With r2SCAN+rVV10, we obtain for the (001) surface plane of calcium indium thorium telluride (Ca2InThTe4) (I4/mmm, no. 139) a surface formation energy of 0.5 J m⁻². With r2SCAN meta-GGA, we obtain for the (40-1) surface plane of Ag3Hg2Mg2Na2S14Tl5 (C2/m, no. 12) (remark: perhaps lowered by a distortion) a surface formation energy of 0.4 J m⁻².